Computed values

clean Si(001)-(2×1), reaction SiH3Cl(g) → SiH2Cl* + H* (dissociative adsorption) at neighbouring atoms of two dimers in one row (bare Si and bare Si), A = 2.36 nm² per surface cell by transition-state theory on HSE06-D3(BJ)//r2SCAN+rVV10 (remark: r2SCAN+rVV10 missed its lab check on barriers; the path was followed in a higher electronic state) → log10(rate/s⁻¹) per free site from the gas at 1 Torr, 400 °C 3.2, log10(rate/s⁻¹) per free site from the gas at 1 Torr, 600 °C 3.0, log10(rate/s⁻¹) per free site from the gas at 1 Torr, 800 °C 2.9, log10(rate/s⁻¹) per free site from the gas at 1 Torr, 1000 °C 2.9, lg(k/s⁻¹), adsorbed state → TS, at 400 °C 9.9, lg(k/s⁻¹), adsorbed state → TS, at 600 °C 10.5
H-terminated Si(001)-(2×1) except at the reaction site, reaction Si2H6(g) → Si2H5* + H* (dissociative adsorption) at the two atoms of one dimer (bare Ge and bare Ge), A = 2.36 nm² per surface cell by transition-state theory on rev-vdW-DF2//r2SCAN+rVV10 (remark: r2SCAN+rVV10 missed its lab check on barriers) → log10(rate/s⁻¹) per free site from the gas at 1 Torr, 400 °C 0.5, log10(rate/s⁻¹) per free site from the gas at 1 Torr, 600 °C 0.9, log10(rate/s⁻¹) per free site from the gas at 1 Torr, 800 °C 1.1, log10(rate/s⁻¹) per free site from the gas at 1 Torr, 1000 °C 1.3, lg(k/s⁻¹), adsorbed state → TS, at 400 °C 8.6, lg(k/s⁻¹), adsorbed state → TS, at 600 °C 9.4
amorphous SiO2 with a free OH density of 1.4 nm⁻², etch step (*O)3Si(OH) + HCl(g) → (*O)3SiCl + H2O(g) (HCl replacing OH), at the Si atom initially coordinated to four O atoms at 1.62, 1.63, 1.65 and 1.66 Å, breaking the 1.62 Å bond, 1.45 nm² supercell by transition-state theory on HSE06-D3(BJ)//r2SCAN+rVV10 (remark: r2SCAN+rVV10 missed its lab check on barriers; one patch of a glass that a learned potential made; one site of one small amorphous model; the surface is metastable, as it has a lower form) → log10(r/s⁻¹) for barrier crossing per vacant site from the gas at 1 Torr and 25 °C -10.9, log10(r/s⁻¹) for barrier crossing per vacant site from the gas at 1 Torr and 250 °C -5.2, log10(r/s⁻¹) for barrier crossing per vacant site from the gas at 1 Torr and 600 °C -2.1, log₁₀[k(25 °C)/s⁻¹] for reaction from the adsorbed complex -7.7, log₁₀[k(250 °C)/s⁻¹] for reaction from the adsorbed complex 0.6, log₁₀[k(600 °C)/s⁻¹] for reaction from the adsorbed complex 4.9
β-Si3N4(0001) with 6.0 F and 6.0 NH per nm², ligand transfer F* + HCl → Cl* + HF, which hands Cl to a top Si atom (originally bonded to 3 N and 1 F), 1.50 nm² cell by transition-state theory on r2SCAN+rVV10 (remark: this method missed its lab check on barriers) → log10(rate/s⁻¹) per free site, from the gas at 1 Torr and 150 °C -20.2, log10(rate/s⁻¹) per free site, from the gas at 1 Torr and 250 °C -15.9, log10(rate/s⁻¹) per free site, from the gas at 1 Torr and 350 °C -12.9, log10 of the rate coefficient in s⁻¹ for crossing the activation barrier from the adsorbed state, 150 °C -13.6, log10 of the rate coefficient in s⁻¹ for crossing the activation barrier from the adsorbed state, 250 °C -8.9, log10 of the rate coefficient in s⁻¹ for crossing the activation barrier from the adsorbed state, 350 °C -5.6
bare Ge(100), with buckled dimers (p(2×2)), etch step NF3(g) → F (on 1 Ge) + NF2 (on 1 Ge) (NF3 breaking its N-F bond), 1.28 nm² cell by transition-state theory on r2SCAN+rVV10 (remark: not checked against measurements) → log10(rate/s⁻¹) per free site, from the gas at 1 Torr and 25 °C 3.9, log10(rate/s⁻¹) per free site, from the gas at 1 Torr and 250 °C 3.4, log10(rate/s⁻¹) per free site, from the gas at 1 Torr and 600 °C 3.4, log10 of the rate coefficient in s⁻¹ for crossing the activation barrier from the adsorbed state, 25 °C 10.6, log10 of the rate coefficient in s⁻¹ for crossing the activation barrier from the adsorbed state, 250 °C 11.6, log10 of the rate coefficient in s⁻¹ for crossing the activation barrier from the adsorbed state, 600 °C 12.1
bare amorphous HfO2 surface, etch step CCl4(g) → CCl3 (near the surface, with no covalent bond to it) + Cl (on 1 Hf), where the CCl3 is held as a cation (CCl4 breaking its C-Cl bond), surface area of 1.19 nm² per cell by transition-state theory on rev-vdW-DF2//r2SCAN+rVV10 (remark: not checked against measurements; one patch of a glass that a learned potential made) → log10(rate/s⁻¹) per free site, from the gas at 1 Torr and 250 °C 3.7, log10(rate/s⁻¹) per free site, from the gas at 1 Torr and 600 °C 3.1, log10 of the rate coefficient in s⁻¹ for crossing the activation barrier from the adsorbed state, 25 °C 5.2, log10 of the rate coefficient in s⁻¹ for crossing the activation barrier from the adsorbed state, 250 °C 8.5, log10 of the rate coefficient in s⁻¹ for crossing the activation barrier from the adsorbed state, 600 °C 10.2
4H-SiC (0001) surface with the remaining sites H-covered, reaction SiH2(g) + CH3* → CH2(SiH3)* (insertion in a surface bond) at a surface Si atom, adjacent Si-H group, surface supercell of 0.98 nm² by transition-state theory on ωB97M-V//r2SCAN+rVV10 with a CCSD(T) cluster correction (remark: not checked against measurements; a structure isn't fully relaxed) → log10(rate/s⁻¹) per free site from the gas at 1 Torr, 1100 °C -0.3, log10(rate/s⁻¹) per free site from the gas at 1 Torr, 1350 °C 0.3, log10(rate/s⁻¹) per free site from the gas at 1 Torr, 1600 °C 0.7